Computed values

[r2SCAN] SiC (space group P63mc), cleavage on the (01-12) plane, 4H polytype, a corrugated cut whose sides interlock by 0.10 Å, with C outermost on one side and Si on the other: traction (at a rigid opening of 0.15 Å) = 34.9 GPa, traction (at a rigid opening of 0.3 Å) = 55.8 GPa, traction (at a rigid opening of 0.45 Å) = 66.7 GPa, traction (at a rigid opening of 0.6 Å) = 70.6 GPa, traction (at a rigid opening of 0.65 Å) = 70.8 GPa, traction (at a rigid opening of 0.8 Å) = 68.6 GPa
[r2SCAN] cubic NTi (space group Fm-3m), (100) cleavage through a layer of substitutional S on N sites, 2.79 S per nm² or 1 per 4 primitive cells of the plane, neutral cell, cut between atomic planes 2.12 Å apart, with Ti and N outermost on both sides: traction (at a rigid opening of 2.2 Å) = 2.38 GPa